DFT results

Formula; Symmetry; Case; Theory; Calculated E_g [eV]
Bi3GaS3Te3; Pm; +2.4% biaxial strain in the (001) plane, other dimensions held; HSE; 1.12